Within LAK, Pd$_2$Ni$_3$GeSi$_3$ (Amm2, no. 38) is found to have a calculated electronic band gap of 0.00 eV.

Within hybrid DFT (HSE06), Al7N5As2 (R3m) is found to have a calculated electronic band gap of 0.00 eV.